Computed values

Compound & Space group & System & Method & Remark & Result \\
\hline
Li2Pd & P6/mmm & r2SCAN structure & PBEsol & the lattice has imaginary phonons at 295 K in one or more functionals & ballistic conductance per unit area across the (0001) plane 0.832 ×10¹⁵ S/m²; ballistic conductance per unit area across the (10$\bar{1}$0) plane 0.409 ×10¹⁵ S/m²; ballistic conductance per unit area across the (11$\bar{2}$0) plane 0.395 ×10¹⁵ S/m²; ballistic conductance per unit area across the (10$\bar{1}$1) plane 0.716 ×10¹⁵ S/m² \\
LaGa$_2$ & P6/mmm & structure optimized with r2SCAN & LAK & the lattice has imaginary phonons at 295 K in one or more functionals & ballistic conductance per unit area across the (0001) plane 0.338 ×10¹⁵ S/m²; ballistic conductance per unit area across the (10$\bar{1}$0) plane 0.434 ×10¹⁵ S/m²; ballistic conductance per unit area across the (11$\bar{2}$0) plane 0.433 ×10¹⁵ S/m²; ballistic conductance per unit area across the (10$\bar{1}$1) plane 0.413 ×10¹⁵ S/m² \\
delta-gallium & - & structure optimized with r2SCAN & HSE06 & - & ballistic conductance per unit area across the (0001) plane 0.729 ×10¹⁵ S/m²; ballistic conductance per unit area across the (10$\bar{1}$0) plane 0.673 ×10¹⁵ S/m²; ballistic conductance per unit area across the (11$\bar{2}$0) plane 0.667 ×10¹⁵ S/m²; ballistic conductance per unit area across the (10$\bar{1}$1) plane 0.666 ×10¹⁵ S/m² \\
SrNi$_2$Sb$_2$ & I4/mmm & structure optimized with r2SCAN & r2SCAN & - & ballistic conductance per unit area across the (001) plane 0.553 ×10¹⁵ S/m²; ballistic conductance per unit area across the (100) plane 0.495 ×10¹⁵ S/m²; ballistic conductance per unit area across the (110) plane 0.484 ×10¹⁵ S/m²; ballistic conductance per unit area across the (101) plane 0.512 ×10¹⁵ S/m²; ballistic conductance per unit area across the (111) plane 0.497 ×10¹⁵ S/m² \\
rock-salt TaC & Fm-3m & - & LAK & not checked against measurements & ballistic conductance per unit area across the (001) plane 0.946 ×10¹⁵ S/m²; ballistic conductance per unit area across the (110) plane 1.08 ×10¹⁵ S/m²; ballistic conductance per unit area across the (111) plane 1.14 ×10¹⁵ S/m²; mean ballistic G/A, averaged over all planes 1.08 ×10¹⁵ S/m² \\
MoPt$_2$ & Immm & r2SCAN-relaxed structure, a < b < c & LAK & the lattice has imaginary phonons at 295 K in one or more functionals & ballistic conductance per unit area across the (111) plane 1.06 ×10¹⁵ S/m² \\
dihafnium silicide & I4/mcm & - & TASK & not checked against measurements & ballistic conductance per unit area across the (001) plane 0.497 ×10¹⁵ S/m²; ballistic conductance per unit area across the (100) plane 0.260 ×10¹⁵ S/m²; ballistic conductance per unit area across the (110) plane 0.253 ×10¹⁵ S/m²; ballistic conductance per unit area across the (101) plane 0.436 ×10¹⁵ S/m²; ballistic conductance per unit area across the (111) plane 0.397 ×10¹⁵ S/m²; mean ballistic G/A, averaged over all planes 0.358 ×10¹⁵ S/m² \\
NiRhAs & P4/nmm & structure optimized with r2SCAN & r2SCAN & - & ballistic conductance per unit area across the (001) plane 0.217 ×10¹⁵ S/m²; ballistic conductance per unit area across the (100) plane 0.289 ×10¹⁵ S/m²; ballistic conductance per unit area across the (110) plane 0.261 ×10¹⁵ S/m²; ballistic conductance per unit area across the (101) plane 0.268 ×10¹⁵ S/m²; ballistic conductance per unit area across the (111) plane 0.257 ×10¹⁵ S/m² \\
A15 Nb$_3$Te & - & structure optimized with r2SCAN & HSE06 & - & ballistic conductance per unit area across the (001) plane 0.597 ×10¹⁵ S/m²; ballistic conductance per unit area across the (110) plane 0.551 ×10¹⁵ S/m²; ballistic conductance per unit area across the (111) plane 0.552 ×10¹⁵ S/m² \\
YAgSb$_2$ & P4/nmm & structure optimized with r2SCAN & r2SCAN & - & ballistic conductance per unit area across the (001) plane 0.125 ×10¹⁵ S/m²; ballistic conductance per unit area across the (100) plane 0.390 ×10¹⁵ S/m²; ballistic conductance per unit area across the (110) plane 0.345 ×10¹⁵ S/m²; ballistic conductance per unit area across the (101) plane 0.369 ×10¹⁵ S/m²; ballistic conductance per unit area across the (111) plane 0.334 ×10¹⁵ S/m² \\
B33 ZrAl & - & at the r2SCAN equilibrium geometry, lattice constants ordered a < c < b & r²SCAN + SOC & - & ballistic conductance per unit area across the (001) plane 0.410 ×10¹⁵ S/m²; ballistic conductance per unit area across the (100) plane 0.815 ×10¹⁵ S/m²; ballistic conductance per unit area across the (010) plane 0.401 ×10¹⁵ S/m²; ballistic conductance per unit area across the (110) plane 0.790 ×10¹⁵ S/m²; ballistic conductance per unit area across the (101) plane 0.713 ×10¹⁵ S/m²; ballistic conductance per unit area across the (011) plane 0.410 ×10¹⁵ S/m² \\
ZrIr & Cmcm & at the r2SCAN equilibrium geometry, lattice constants ordered a < c < b & PBEsol & - & ballistic conductance per unit area across the (111) plane 0.551 ×10¹⁵ S/m² \\
LuPdGa & Pnma & crystal structure from r2SCAN, cell edges b, a, c in order of increasing length & HSE06 & - & ballistic conductance per unit area across the (001) plane 0.392 ×10¹⁵ S/m²; ballistic conductance per unit area across the (100) plane 0.585 ×10¹⁵ S/m²; ballistic conductance per unit area across the (010) plane 0.542 ×10¹⁵ S/m²; ballistic conductance per unit area across the (110) plane 0.590 ×10¹⁵ S/m²; ballistic conductance per unit area across the (101) plane 0.541 ×10¹⁵ S/m²; ballistic conductance per unit area across the (011) plane 0.513 ×10¹⁵ S/m² \\
Rh$_2$Sb & Pnma & crystal structure from r2SCAN, cell edges b, a, c in order of increasing length & r2SCAN & - & ballistic conductance per unit area across the (111) plane 0.349 ×10¹⁵ S/m² \\
Li$_2$Ca & Fd$\bar{3}$m & structure optimized with r2SCAN & LAK & - & ballistic conductance per unit area across the (001) plane 0.675 ×10¹⁵ S/m²; ballistic conductance per unit area across the (110) plane 0.676 ×10¹⁵ S/m²; ballistic conductance per unit area across the (111) plane 0.663 ×10¹⁵ S/m² \\
V3B4 & Immm & r2SCAN structure, axes a < b < c & r2SCAN & - & ballistic conductance per unit area across the (001) plane 0.723 ×10¹⁵ S/m²; ballistic conductance per unit area across the (100) plane 0.893 ×10¹⁵ S/m²; ballistic conductance per unit area across the (010) plane 0.788 ×10¹⁵ S/m²; ballistic conductance per unit area across the (110) plane 0.802 ×10¹⁵ S/m²; ballistic conductance per unit area across the (101) plane 0.887 ×10¹⁵ S/m²; ballistic conductance per unit area across the (011) plane 0.784 ×10¹⁵ S/m² \\
copper germanium sulfide & Imm2 & at the r2SCAN equilibrium geometry, lattice constants ordered a < c < b & PBEsol & its Fermi surface is small, so slight doping could change this greatly; it has a gap, or nearly one, in some functional, so may be no metal & ballistic conductance per unit area across the (001) plane 0.0288 ×10¹⁵ S/m²; ballistic conductance per unit area across the (100) plane 0.0594 ×10¹⁵ S/m²; ballistic conductance per unit area across the (010) plane 0.0196 ×10¹⁵ S/m²; ballistic conductance per unit area across the (110) plane 0.0570 ×10¹⁵ S/m²; ballistic conductance per unit area across the (101) plane 0.0513 ×10¹⁵ S/m²; ballistic conductance per unit area across the (011) plane 0.0279 ×10¹⁵ S/m² \\
6H-CaAlSi & P63/mmc & r2SCAN structure & PBEsol & - & ballistic conductance per unit area across the (0001) plane 0.200 ×10¹⁵ S/m²; ballistic conductance per unit area across the (10$\bar{1}$0) plane 0.401 ×10¹⁵ S/m²; ballistic conductance per unit area across the (11$\bar{2}$0) plane 0.399 ×10¹⁵ S/m²; ballistic conductance per unit area across the (10$\bar{1}$1) plane 0.400 ×10¹⁵ S/m² \\
filled skutterudite LaOs$_4$As$_{12}$ & - & structure optimized with r2SCAN & r2SCAN & - & ballistic conductance per unit area across the (001) plane 0.231 ×10¹⁵ S/m²; ballistic conductance per unit area across the (110) plane 0.236 ×10¹⁵ S/m²; ballistic conductance per unit area across the (111) plane 0.248 ×10¹⁵ S/m² \\
TiIrSi & Pnma & r2SCAN structure, axes b < a < c & r2SCAN & - & ballistic conductance per unit area across the (001) plane 0.452 ×10¹⁵ S/m²; ballistic conductance per unit area across the (100) plane 0.369 ×10¹⁵ S/m²; ballistic conductance per unit area across the (010) plane 0.453 ×10¹⁵ S/m²; ballistic conductance per unit area across the (110) plane 0.411 ×10¹⁵ S/m²; ballistic conductance per unit area across the (101) plane 0.430 ×10¹⁵ S/m²; ballistic conductance per unit area across the (011) plane 0.454 ×10¹⁵ S/m² \\
Cu3Au-type TiIr$_3$ & - & structure optimized with r2SCAN & HSE06 & - & ballistic conductance per unit area across the (001) plane 0.816 ×10¹⁵ S/m²; ballistic conductance per unit area across the (110) plane 0.777 ×10¹⁵ S/m²; ballistic conductance per unit area across the (111) plane 0.788 ×10¹⁵ S/m² \\
LaRh$_3$Si$_2$ & P6/mmm & structure optimized with r2SCAN & r²SCAN + SOC & - & ballistic conductance per unit area across the (0001) plane 0.670 ×10¹⁵ S/m²; ballistic conductance per unit area across the (10$\bar{1}$0) plane 0.238 ×10¹⁵ S/m²; ballistic conductance per unit area across the (11$\bar{2}$0) plane 0.238 ×10¹⁵ S/m²; ballistic conductance per unit area across the (10$\bar{1}$1) plane 0.568 ×10¹⁵ S/m² \\
Ni$_2$GeP & Pbcm & crystal structure from r²SCAN, lattice constants ordered c < b < a & HSE06 & - & ballistic conductance per unit area across the (111) plane 0.700 ×10¹⁵ S/m² \\
B19 MoIr & - & crystal structure from r2SCAN, cell edges b, a, c in order of increasing length & r²SCAN + SOC & - & ballistic conductance per unit area across the (001) plane 0.867 ×10¹⁵ S/m²; ballistic conductance per unit area across the (100) plane 0.966 ×10¹⁵ S/m²; ballistic conductance per unit area across the (010) plane 1.10 ×10¹⁵ S/m²; ballistic conductance per unit area across the (110) plane 1.10 ×10¹⁵ S/m²; ballistic conductance per unit area across the (101) plane 0.969 ×10¹⁵ S/m²; ballistic conductance per unit area across the (011) plane 1.06 ×10¹⁵ S/m² \\
MoNi$_4$ & I4/m & structure optimized with r2SCAN & HSE06 & - & ballistic conductance per unit area across the (001) plane 0.796 ×10¹⁵ S/m²; ballistic conductance per unit area across the (100) plane 0.571 ×10¹⁵ S/m²; ballistic conductance per unit area across the (110) plane 0.574 ×10¹⁵ S/m²; ballistic conductance per unit area across the (101) plane 0.748 ×10¹⁵ S/m²; ballistic conductance per unit area across the (111) plane 0.720 ×10¹⁵ S/m² \\
beta-lithium aluminide & - & structure optimized with r2SCAN & r2SCAN & - & ballistic conductance per unit area across the (001) plane 0.177 ×10¹⁵ S/m²; ballistic conductance per unit area across the (110) plane 0.178 ×10¹⁵ S/m²; ballistic conductance per unit area across the (111) plane 0.175 ×10¹⁵ S/m² \\
YRhIn & P-62m & r2SCAN structure & r²SCAN + SOC & - & ballistic conductance per unit area across the (0001) plane 0.475 ×10¹⁵ S/m²; ballistic conductance per unit area across the (10$\bar{1}$0) plane 0.299 ×10¹⁵ S/m²; ballistic conductance per unit area across the (11$\bar{2}$0) plane 0.303 ×10¹⁵ S/m²; ballistic conductance per unit area across the (10$\bar{1}$1) plane 0.470 ×10¹⁵ S/m² \\
beta-strontium disilicide & I4$_1$/amd & structure optimized with r2SCAN & LAK & - & ballistic conductance per unit area across the (001) plane 0.212 ×10¹⁵ S/m²; ballistic conductance per unit area across the (100) plane 0.312 ×10¹⁵ S/m²; ballistic conductance per unit area across the (110) plane 0.349 ×10¹⁵ S/m²; ballistic conductance per unit area across the (101) plane 0.306 ×10¹⁵ S/m²; ballistic conductance per unit area across the (111) plane 0.345 ×10¹⁵ S/m² \\
SrIn$_2$ & P6$_3$/mmc & structure optimized with r2SCAN & r²SCAN + SOC & - & ballistic conductance per unit area across the (0001) plane 0.0437 ×10¹⁵ S/m²; ballistic conductance per unit area across the (10$\bar{1}$0) plane 0.0763 ×10¹⁵ S/m²; ballistic conductance per unit area across the (11$\bar{2}$0) plane 0.0769 ×10¹⁵ S/m²; ballistic conductance per unit area across the (10$\bar{1}$1) plane 0.0708 ×10¹⁵ S/m² \\
TaReSi & Ima2 & after r2SCAN structural relaxation, unit cell with c < a < b & PBEsol & - & ballistic conductance per unit area across the (111) plane 0.172 ×10¹⁵ S/m² \\
orthorhombic tungsten telluride & - & r2SCAN-relaxed structure, a < b < c & PBEsol & without dispersion, so weakly bound layers or chains may lie too far apart; its Fermi surface is small, so slight doping could change this greatly & ballistic conductance per unit area across the (001) plane 0.0208 ×10¹⁵ S/m²; ballistic conductance per unit area across the (100) plane 0.0512 ×10¹⁵ S/m²; ballistic conductance per unit area across the (010) plane 0.0627 ×10¹⁵ S/m²; ballistic conductance per unit area across the (110) plane 0.0537 ×10¹⁵ S/m²; ballistic conductance per unit area across the (101) plane 0.0502 ×10¹⁵ S/m²; ballistic conductance per unit area across the (011) plane 0.0584 ×10¹⁵ S/m² \\
SrCu$_2$Ga & R$\bar{3}$m & - & TASK & not checked against measurements & ballistic conductance per unit area across the (0001) plane 0.180 ×10¹⁵ S/m²; ballistic conductance per unit area across the (10$\bar{1}$0) plane 0.735 ×10¹⁵ S/m²; ballistic conductance per unit area across the (11$\bar{2}$0) plane 0.722 ×10¹⁵ S/m²; ballistic conductance per unit area across the (10$\bar{1}$1) plane 0.715 ×10¹⁵ S/m²; mean ballistic G/A, averaged over all planes 0.590 ×10¹⁵ S/m² \\